| Compound | Case | Method | Computed energy gap [eV] |
|---|---|---|---|
| Pd$_{8}$MnV$_{2}$ | (100) slab, ca. 13 Å thick, in the ordered crystal's own setting, outermost Pd sites occupied by Ag | HSE12s | 0.00 |